LaFe4Al8 in P1, no. 1, double counting: fixed, kelvin: 600
functional: PBEsol+DMFT at 600 K with a fixed double counting, paramagnetic
long-lived local magnetic moment (DMFT): 1.90 μB
instantaneous local moment from dynamical mean-field theory: 2.38 μB